glassy InGaZnO4, O atom (neighbours Zn at 1.96 Å (which has 4 O), In at 2.15 Å (5 O), In at 2.16 Å (5 O), Zn at 2.36 Å (6 O); H at 2.26 Å; 2.26 Å from the defect) at interstitial H (charge 0; as H on metal; nearest metals Zn at 1.7 Å, Zn at 1.8 Å, In at 2.4 Å, Zn at 2.5 Å and In at 3.2 Å); r²SCAN (remark: a learned potential made the glass; this form is never the stable one in HSE06); net s spin on the atom (in its PAW sphere) 0.005 electrons; net p spin on the atom (in its PAW sphere) 0.159 electrons